With RPBE//rev-vdW-DF2, we obtain for decomposition of adsorbed CF$_3$C(O)$_2$CC(CF$_3$)O to adsorbed CC(CF$_3$)O and adsorbed CF$_3$C(O)O on the Ir(100) surface (remark: not checked against measurements) a reaction energy at infinite separation of the adsorbed species of -1.30 eV.